Simulation summary

Q: What does PBEsol on r²SCAN+rVV10 geometries give for a free-standing (-111) slab of monoclinic (P21/c) HfO₂ with 6 cation layers (with 2 H2O taken up on each face, doped with 2 Gd for Hf and 1 O vacancy per 44 Å² cell, dopants in the middle layers) (remark: not checked against measurements)?
A: The energy to dissolve cubic bixbyite Gd₂O₃ in the host and precipitate monoclinic HfO₂ is 0.752 eV per Gd.

Task: estimate the r²SCAN on r²SCAN+rVV10 geometries result for a free-standing (-111) slab of monoclinic (P21/c) ZrO₂ with 6 cation layers (with 2 H2O taken up on each face, doped with 2 Gd for Zr and 1 O vacancy per 44 Å² cell, dopants in the outermost cation layer) (remark: not checked against measurements).
Answer: energy to dissolve cubic bixbyite Gd₂O₃ in the host and precipitate monoclinic ZrO₂ -0.204 eV per Gd

Task: estimate the PBEsol on r²SCAN+rVV10 geometries result for a suspended 6-cation-layer-thick TiO₂ membrane cut parallel to the (101) plane of anatase (I41/amd) (2×1 cell, bare, doped with 2 Gd for Ti and 1 O vacancy per 39 Å² cell, dopants in the outermost cation layer) (remark: not checked against measurements).
Answer: solution energy (taking up bixbyite Gd2O3 and giving off rutile TiO2) 0.678 eV per Gd and change in vacuum-level offset upon doping (face nearer the dopants minus far face) -1.30 eV

Task: estimate the r²SCAN on r²SCAN+rVV10 geometries result for a free-standing (001) slab of monoclinic (P21/c) Hf₀.₅Zr₀.₅O₂ with 6 cation layers (Hf and Zr in alternate planes, 2×1 cell, bare, doped with 2 Gd for Hf and 1 O vacancy per 53 Å² cell, dopants in the second cation layer at the face with the lower vacuum level before doping) (remark: not checked against measurements; includes a lasting rearrangement of the host).
Answer: energy to dissolve cubic bixbyite Gd₂O₃ in the host and precipitate monoclinic HfO₂ 0.556 eV per Gd and dopant-induced change in the vacuum energy difference across the slab (surface with higher E_vac before doping minus the opposite surface) 0.58 eV